Calculated properties

formula	space group	case	theory	remark	result
FeMnPt3Ni	P4mm	at 2 GPa	DFT (r2SCAN)	not the ground state	magnetic moment per atom 1.48 μ_B/atom
Sr₃SiSe	No. 74	-	PBE0	-	calculated E_gap 1.22 eV
Ni₆CuGe	No. 187	+3% strain along the [1-100] axis, no transverse cell relaxation	DFT (r2SCAN)	-	calculated E_gap 0.00 eV
C16H11IO	P1	-	rVV10	-	harmonic mean of the directional hole effective masses 2.023 m0
Au4Sn2BiSb	Cccm	-	DFT (r2SCAN)	doubtful: it includes the strain energy of another functional's geometry	E_f -0.04 eV atom⁻¹
Co₃Ni	No. 187	at 8 GPa	DFT (PBEsol)	-	volume per atom 10.0 Å3/atom
Zn₂MnPN₄	No. 38	-	DFT (r2SCAN)	-	E_f -0.51 eV atom⁻¹
Au₄AgPd	No. 12	-	PET-MAD-S 1.6 (machine-learned potential)	-	volume per atom 17.3 Å3/atom
Mn2Rh3Ge	P-3m1	at 6 GPa	DFT-LDA	-	density of states within about 0.2 eV of the Fermi energy 0.378 states/eV per atom; spin polarization near the Fermi level 26.18 %; largest local magnetic moment (spin contribution) 3.456 μ_B
ScWN₃	No. 12	-	DFT (PBEsol)	-	E_f -1.00 eV atom⁻¹
Ba₃MnO₄	No. 167	-	DFT (PBEsol)	-	E_f -2.34 eV atom⁻¹
Ga₂SeTe₂	No. 44	under uniaxial strain of +1.5% in the [100] direction	hybrid DFT (HSE06)	-	a-axis lattice constant 4.210 Å; unit cell dimension b 12.21 Å; length of lattice vector c 5.957 Å; volumetric mass density 5.137 g/cm3; mean NN distance 2.473 Å; smallest first-neighbour distance of tellurium 2.648 Å
KLiCd₃O₄	No. 8	-	MACE-MPA-0+D3(BJ) (machine-learned potential)	-	Hill-averaged shear modulus GH 24.81 GPa; VRH-averaged elastic modulus E 66.15 GPa; ν (Hill average) 0.333; aggregate compressional wave velocity VP 4.291 km/s; transverse acoustic velocity vT in polycrystalline form 2.147 km/s; ΘD (elastic) 288.6 K
C₆H₅ClN₂	No. 2	-	EV93	doubtful	effective mass of electrons 6.62 m0
SnSTe	No. 6	Pm chemical order, 43% hetero-pairs	r2SCAN+rVV10	doubtful: a label or description may not fit the structure that was computed	density of states within about 0.4 eV of the Fermi energy 0.227 states/eV per atom; energy relative to the Aem2 ordering -40.41 meV per atom
CoNiAl	No. 156	-	DFT (r2SCAN)	doubtful	elastic stiffness constant C44 73.96 GPa; ν (Hill average) 0.294; aggregate compressional wave velocity VP 6.198 km/s; transverse acoustic velocity vT in polycrystalline form 3.349 km/s; ΘD (elastic) 486.3 K